At the DFT (LDA) level, the lead hafnium zirconium oxide Pb2HfZrO6 [P4mm, no. 99] (ε_biax = +2% in the (100) plane) shows a CBM effective mass of 0.34 m0.
According to DFT-PBEsol, GaB2N2P [P3m1, no. 156] (constrained to the AlB2N2P lattice) has a CBM effective mass of 0.42 m0.
At the DFT-PBE level, Sc2O2S [I4/mmm, no. 139] shows a CBM effective mass of 4.67 m0.
At the DFT-PBEsol level, GaSc3O6 [R3] (+1% biaxial strain in the (0001) plane) shows a CBM effective mass of 1.80 m0.
According to DFT-PBEsol, GaSc5N6 [Amm2] (-1% biaxial strain in the (001) plane) has a CBM effective mass of 0.46 m0.
According to DFT-PBE, a nanosheet of potassium bismuth chloride KBiCl4 (remark: doubtful) has a CBM effective mass of 0.64 m0.
At the GLLB-SC level, ordered Mg0.75Cd0.25O [Pm-3m, no. 221] (ε_biax = -2% in the (001) plane) shows a CBM effective mass of 0.32 m0.
According to DFT (LDA), HgSO4 [F-43m, no. 216] has a CBM effective mass of 0.47 m0.
According to PBEsol+U, HfZrSi2O8 [Immm, no. 71] has a CBM effective mass of 0.55 m0.
At the rev-vdW-DF2 level, the tin oxide SnO [Cmc2_1, no. 36] shows a CBM effective mass of 0.29 m0.
According to DFT-PBE, Ca2SbTaO6 [I4/m, no. 87] has a CBM effective mass of 0.57 m0.
According to PBE+D3(BJ), SnSSe [Cm, no. 8] ((001) biaxial strain, ε_∥ = +1.6%, ε_⊥ = 0) has a CBM effective mass of 0.42 m0.
According to RPBE, ordered W0.75Mo0.25O3 [I4mm, no. 107] (12 GPa) (remark: doubtful) has a CBM effective mass of 0.23 m0.
At the mBJ level, ordered Ga0.75Al0.25Sb [Pmm2, no. 25] (uniaxially strained by +1.5% along [010]) shows a CBM effective mass of 0.15 m0.
According to LDA+SOC, Ga3P2As [P3m1] has a CBM effective mass of 0.08 m0.
At the rSCAN level, CaAl2HfO6 [R32] shows a CBM effective mass of 0.86 m0.
At the DFT-PBEsol level, Mg2GaAl3O8 [Cm] shows a CBM effective mass of 0.33 m0.
According to DFT-PBEsol, the cesium rubidium hafnium iodide CsRbHfI6 [F-43m, no. 216] (remark: doubtful) has a CBM effective mass of 0.92 m0.
According to PBE+D3, the gold bromide AuBr [P4_2/ncm, no. 138] (ε_biax = +1.2% in the (001) plane) has a CBM effective mass of 0.67 m0.
According to DFT-PBE, Al3PAsSb [Imm2] (remark: doubtful) has a CBM effective mass of 0.18 m0.
At the DFT (r2SCAN) level, InPO4 [P3_121, no. 152] (sheared by +3% between the [1-100] and [11-20] axes) shows a CBM effective mass of 0.49 m0.
According to DFT-PBEsol, ordered Sn0.25Si0.75O2 [Fmm2, no. 42] has a CBM effective mass of 0.88 m0.
At the DFT (r2SCAN) level, ordered W0.75Mo0.25Se2 [Imm2, no. 44] (remark: doubtful) shows a CBM effective mass of 0.59 m0.
At the DFT-PBEsol level, GeTi3O8 [R3m, no. 160] (ε_biax = +1.2% in the (0001) plane) shows a CBM effective mass of 1.30 m0.
According to DFT-PBE, ordered Ge0.25Si0.75O2 [P-4, no. 81] (ε_biax = +2.4% in the (001) plane) has a CBM effective mass of 1.07 m0.
According to PBE+D3(BJ), In3GaSe4 [P3m1] (-1.5% uniaxial strain along [1-100], other dimensions held) has a CBM effective mass of 0.08 m0.
According to optB86b-vdW, Ge3C5 [P-43m, no. 215] has a CBM effective mass of 0.35 m0.
At the WC level, Ba2ZrSnO6 [P4/mmm] shows a CBM effective mass of 0.29 m0.
According to rev-vdW-DF2, ScGe2SbSe5 [P3m1, no. 156] (remark: doubtful) has a CBM effective mass of 0.57 m0.
At the DFT-PBEsol level, the yttrium aluminum nitride YAlN2 [P4/mmm, no. 123] shows a CBM effective mass of 0.09 m0.
According to DFT (r2SCAN), AlB3P4 [Amm2, no. 38] has a CBM effective mass of 0.32 m0.
At the vdW-DF-C09 level, WMoS2Se2 [P3m1] shows a CBM effective mass of 0.55 m0.